* Si:HfO₂ in the antipolar Pbca phase, 6.25 cation% Si, polar-phase (111) in-plane lattice, ε∥ = 0%, this phase in its lowest-energy epitaxial orientation, single quasirandom Hf₃₀Si₂O₆₄ supercell: LDA (remark: not checked against measurements) energy relative to the polar Pca21 film 11.7 meV per formula unit
* tetragonal P42/nmc ZrO₂, coherent with the (111) plane of the polar phase at -3% biaxial strain, in its own most stable orientation: HSE06 on r²SCAN+rVV10 geometries (remark: the same calculation in r2SCAN+rVV10 missed its lab check; the tetragonal cell is distorted, and is tetragonal only on average) energy relative to the polar Pca21 film -47.2 meV per formula unit
* monoclinic (P21/c) ZrO2 with Ti on 6.25% of the cation sites, clamped to the polar phase's (001) plane at +1% biaxial strain, in its own lowest orientation, one quasi-random Zr30Ti2O64 cell: r²SCAN (remark: not checked against measurements) energy relative to the polar Pca21 film -39.8 meV per formula unit
* polar orthorhombic (Pca21) HfO₂ with Ce on 6.25% of the cation sites, polar-phase (001) in-plane lattice, ε∥ = -3%, this phase in its lowest-energy epitaxial orientation, single quasirandom Hf₃₀Ce₂O₆₄ supercell: GGA-PBEsol (remark: not checked against measurements) energy relative to the polar Pca21 film -61.4 meV per formula unit
* HfO₂:Ba (3.12 cat%) in the monoclinic P21/c phase with compensating V_O on 1.56% of sites, polar-phase (001) in-plane lattice, ε∥ = 0%, this phase in its lowest-energy epitaxial orientation, single quasirandom Hf₃₁BaO₆₃ supercell: GGA-PBEsol (remark: not checked against measurements) energy relative to the polar Pca21 film -38.8 meV per formula unit
* orthorhombic Pbcn HfO₂, coherent with the (111) plane of the polar phase at +2% biaxial strain, in its own most stable orientation: r²SCAN+rVV10 (remark: not checked against measurements) energy relative to the polar Pca21 film 55.6 meV per formula unit
* scandium-doped tetragonal ZrO₂ (space group P42/nmc) with Sc on 6.25% of its cation sites and compensating vacancies on 1.56% of its O sites, polar-phase (001) in-plane lattice, ε∥ = -3%, this phase in its lowest-energy epitaxial orientation, single quasirandom Zr₃₀Sc₂O₆₃ supercell: LDA (remark: the same calculation in r2SCAN+rVV10 missed its lab check) energy relative to the polar Pca21 film -48.4 meV per formula unit
* tetragonal (P42/nmc) HfO2 with Al on 6.25% of the cation sites and compensating vacancies on 1.56% of the O sites, clamped to the polar phase's (001) plane at -2% biaxial strain, in its own lowest orientation, one quasi-random Hf30Al2O63 cell: LDA (remark: the same calculation in r2SCAN+rVV10 missed its lab check; the tetragonal cell is distorted, and is tetragonal only on average) energy relative to the polar Pca21 film 12.2 meV per formula unit
* Hf₀.₅Zr₀.₅O₂:Mg (3.12 cat%) in the monoclinic P21/c phase with compensating V_O on 1.56% of sites, polar-phase (111) in-plane lattice, ε∥ = +3%, this phase in its lowest-energy epitaxial orientation, single quasirandom Zr₁₆Hf₁₅MgO₆₃ supercell: GGA-PBEsol (remark: not checked against measurements) energy relative to the polar Pca21 film -53.2 meV per formula unit
* antipolar o-ZrO₂ (Pbca) with 6.25% Y cation substitution compensated by 1.56% vacancies on the O sublattice, polar-phase (111) in-plane lattice, ε∥ = 0%, this phase in its lowest-energy epitaxial orientation, single quasirandom Zr₃₀Y₂O₆₃ supercell: LDA (remark: not checked against measurements) energy relative to the polar Pca21 film -8.3 meV per formula unit
* antipolar o-Hf₀.₅Zr₀.₅O₂ (Pbca) with 6.25% La cation substitution compensated by 1.56% vacancies on the O sublattice, polar-phase (001) in-plane lattice, ε∥ = +1%, this phase in its lowest-energy epitaxial orientation, single quasirandom Hf₁₅Zr₁₅La₂O₆₃ supercell: r²SCAN (remark: not checked against measurements) energy relative to the polar Pca21 film -8.0 meV per formula unit
* tetragonal (P42/nmc) Hf0.5Zr0.5O2 with Ti on 6.25% of the cation sites, clamped to the polar phase's (111) plane at -3% biaxial strain, in its own lowest orientation, one quasi-random Hf15Zr15Ti2O64 cell: r²SCAN (remark: the same calculation in r2SCAN+rVV10 missed its lab check; the tetragonal cell is distorted, and is tetragonal only on average) energy relative to the polar Pca21 film -32.5 meV per formula unit
* P21/c-phase HfO₂ with an uncompensated oxygen-vacancy concentration of 3.12% of oxygen sites, coherent with the polar phase's (111) plane at -2% biaxial strain, in its own energetically preferred orientation, Hf₃₂O₆₂ simulation cell: GGA-PBEsol (remark: not checked against measurements; the monoclinic phase is strongly distorted) energy relative to the polar Pca21 film 4.8 meV per formula unit
* polar orthorhombic (Pca21) Hf₀.₅Zr₀.₅O₂ with Ce on 6.25% of the cation sites, polar-phase (001) in-plane lattice, ε∥ = +2%, this phase in its lowest-energy epitaxial orientation, single quasirandom Hf₁₅Zr₁₅Ce₂O₆₄ supercell: r²SCAN (remark: not checked against measurements) energy relative to the polar Pca21 film -12.2 meV per formula unit
* polar orthorhombic (Pca21) HfO2 with Mg on 3.12% of the cation sites and compensating vacancies on 1.56% of the O sites, clamped to the polar phase's (111) plane at +1% biaxial strain, in its own lowest orientation, one quasi-random Hf31MgO63 cell: r²SCAN (remark: not checked against measurements) energy relative to the polar Pca21 film 0.0 meV per formula unit
* m-phase Hf₀.₅Zr₀.₅O₂ with P21/c symmetry, polar-phase (111) in-plane lattice, ε∥ = +2%, this phase in its lowest-energy epitaxial orientation, single quasirandom Hf₁₆Zr₁₆O₆₄ supercell: r²SCAN (remark: not checked against measurements) energy relative to the polar Pca21 film -18.0 meV per formula unit
* polar orthorhombic (Pca21) ZrO2 with Ge on 6.25% of the cation sites, clamped to the polar phase's (001) plane at 0% biaxial strain, in its own lowest orientation, one quasi-random Zr30Ge2O64 cell: LDA (remark: not checked against measurements) energy relative to the polar Pca21 film 0.0 meV per formula unit
* antipolar o-HfO₂ (Pbca) with 3.12% Sr cation substitution compensated by 1.56% vacancies on the O sublattice, polar-phase (111) in-plane lattice, ε∥ = +3%, this phase in its lowest-energy epitaxial orientation, single quasirandom Hf₃₁SrO₆₃ supercell: r²SCAN+rVV10 (remark: not checked against measurements) energy relative to the polar Pca21 film -3.4 meV per formula unit
* antipolar o-Hf₀.₅Zr₀.₅O₂ (Pbca) with 6.25% Sc cation substitution compensated by 1.56% vacancies on the O sublattice, polar-phase (111) in-plane lattice, ε∥ = +2%, this phase in its lowest-energy epitaxial orientation, single quasirandom Hf₁₅Zr₁₅Sc₂O₆₃ supercell: GGA-PBEsol (remark: not checked against measurements) energy relative to the polar Pca21 film -4.8 meV per formula unit
* aluminum-doped tetragonal ZrO₂ (space group P42/nmc) with Al on 6.25% of its cation sites and compensating vacancies on 1.56% of its O sites, polar-phase (001) in-plane lattice, ε∥ = 0%, this phase in its lowest-energy epitaxial orientation, single quasirandom Zr₃₀Al₂O₆₃ supercell: r²SCAN (remark: the same calculation in r2SCAN+rVV10 missed its lab check) energy relative to the polar Pca21 film 1.1 meV per formula unit
* magnesium-doped tetragonal ZrO₂ (space group P42/nmc) with Mg on 3.12% of its cation sites and compensating vacancies on 1.56% of its O sites, polar-phase (111) in-plane lattice, ε∥ = -2%, this phase in its lowest-energy epitaxial orientation, single quasirandom Zr₃₁MgO₆₃ supercell: HSE06 on r²SCAN+rVV10 geometries (remark: the same calculation in r2SCAN+rVV10 missed its lab check) energy relative to the polar Pca21 film 1.9 meV per formula unit
* monoclinic P21/c HfO₂ doped with 6.25% Ti on the cation sites, polar-phase (111) in-plane lattice, ε∥ = +3%, this phase in its lowest-energy epitaxial orientation, single quasirandom Hf₃₀Ti₂O₆₄ supercell: HSE06 on r²SCAN+rVV10 geometries (remark: not checked against measurements) energy relative to the polar Pca21 film -32.5 meV per formula unit
* calcium-doped tetragonal ZrO₂ (space group P42/nmc) with Ca on 3.12% of its cation sites and compensating vacancies on 1.56% of its O sites, polar-phase (111) in-plane lattice, ε∥ = +3%, this phase in its lowest-energy epitaxial orientation, single quasirandom Zr₃₁CaO₆₃ supercell: HSE06 on r²SCAN+rVV10 geometries (remark: the same calculation in r2SCAN+rVV10 missed its lab check; the tetragonal cell is distorted, and is tetragonal only on average) energy relative to the polar Pca21 film -4.3 meV per formula unit
* monoclinic (P21/c) Hf0.5Zr0.5O2 with Y on 6.25% of the cation sites and compensating vacancies on 1.56% of the O sites, clamped to the polar phase's (111) plane at +1% biaxial strain, in its own lowest orientation, one quasi-random Hf15Zr15Y2O63 cell: HSE06 on r²SCAN+rVV10 geometries (remark: not checked against measurements; the monoclinic phase is strongly distorted) energy relative to the polar Pca21 film 27.3 meV per formula unit
* Ce-doped t-ZrO₂ (P42/nmc, 6.25% Ce on cation sites), polar-phase (001) in-plane lattice, ε∥ = +1%, this phase in its lowest-energy epitaxial orientation, single quasirandom Zr₃₀Ce₂O₆₄ supercell: GGA-PBEsol (remark: the same calculation in r2SCAN+rVV10 missed its lab check) energy relative to the polar Pca21 film 28.0 meV per formula unit
* ZrO₂:Gd (6.25 cat%) in the monoclinic P21/c phase with compensating V_O on 1.56% of sites, polar-phase (001) in-plane lattice, ε∥ = -1%, this phase in its lowest-energy epitaxial orientation, single quasirandom Zr₃₀Gd₂O₆₃ supercell: LDA (remark: not checked against measurements) energy relative to the polar Pca21 film -12.1 meV per formula unit
* Si:Hf₀.₅Zr₀.₅O₂ in the antipolar Pbca phase, 6.25 cation% Si, polar-phase (111) in-plane lattice, ε∥ = 0%, this phase in its lowest-energy epitaxial orientation, single quasirandom Hf₁₅Zr₁₅Si₂O₆₄ supercell: r²SCAN+rVV10 (remark: not checked against measurements) energy relative to the polar Pca21 film 19.8 meV per formula unit
* Ge-doped t-Hf₀.₅Zr₀.₅O₂ (P42/nmc, 6.25% Ge on cation sites), polar-phase (111) in-plane lattice, ε∥ = +2%, this phase in its lowest-energy epitaxial orientation, single quasirandom Hf₁₅Zr₁₅Ge₂O₆₄ supercell: LDA (remark: the same calculation in r2SCAN+rVV10 missed its lab check; the tetragonal cell is distorted, and is tetragonal only on average) energy relative to the polar Pca21 film -10.7 meV per formula unit
* antipolar o-ZrO₂ (Pbca) with 3.12% Sr cation substitution compensated by 1.56% vacancies on the O sublattice, polar-phase (111) in-plane lattice, ε∥ = +3%, this phase in its lowest-energy epitaxial orientation, single quasirandom Zr₃₁SrO₆₃ supercell: GGA-PBEsol (remark: not checked against measurements) energy relative to the polar Pca21 film 5.2 meV per formula unit